Simulation summary

When titanium (Ti) (P6$_3$/mmc) is calculated with RPBE on rescaled r²SCAN geometries (remark: not checked against measurements), the area-normalised bulk conductance in the ballistic limit ([1$\bar{2}$10] direction, 300 K) is 0.620 ×10¹⁵ S/m².
When HfN (Fm-3m) is calculated with RPBE on rescaled r²SCAN geometries (remark: not checked against measurements), the area-normalised bulk conductance in the ballistic limit ([001] direction, 300 K) is 1.04 ×10¹⁵ S/m².